1. Sn2GeSi in R3m, -3% biaxial strain in the (0001) plane: evGW0@r2SCAN computed E$_g$ (direct) 0.826 eV
2. TiCuAl in #129: r²SCAN ρ 5.303 g cm⁻³, mean nearest-neighbor separation 2.621 Å, lattice parameter a 2.844 Å, c-axis lattice parameter 10.72 Å, average of the 14 shortest interatomic distances from the Ti site 3.005 Å
3. BaZnGa in #187: HISS (remark: without LO-TO splitting) maximum zone-center phonon frequency (no LO-TO splitting) 163 cm⁻¹
4. AgCuZn$_2$ in #139: HISS computed VBM–CBM gap 0.00 eV
5. Zr$_5$Ag in #123: LDA (remark: doubtful: it includes the strain energy of another functional's geometry) E$_f$ -0.02 eV per atom
6. delafossite PdCoO$_2$, +0.75% uniaxial strain along [1-100]: HSE06 cell volume per atom 10.2 A^3/atom
7. ordered Cd$_{0.75}$Zn$_{0.25}$S$_{0.5}$Te$_{0.5}$ in #156, at 6 GPa: Stillinger-Weber (force field) softest optical mode frequency at q = 0 (negative if unstable) 45.12 cm⁻¹
8. YAg4Al in F-43m, on the lattice of YAg4In: optB88-vdW computed VBM–CBM gap 0.00 eV